First-principles data

tetragonal Hf₂Si₂PI in P4mm, neutral Si vacancy defect, 24-atom host supercell, chemical potentials taken from the elemental phases; GGA-PBE (remark: doubtful: it includes the strain energy of another functional's geometry); ΔEf 2.08 eV
In3Ga3PAs5 in Pmm2, neutral In vacancy (next to 2 As and 2 P), 24-atom cell, from the pure elements; WC (remark: doubtful: it includes the strain energy of another functional's geometry); ΔEf 3.28 eV
tetragonal Li₂Ga₂SiGe in P4̄m2, neutral Si vacancy defect, 24-atom host supercell, chemical potentials taken from the elemental phases; MACE-MPA-0 (machine-learned potential); ΔEf 0.97 eV
rhombohedral PdAu in R3̄m, neutral interstitial H atom, Au-rich limit, 32-atom supercell; MACE-MPA-0 (machine-learned potential); ΔEf -0.21 eV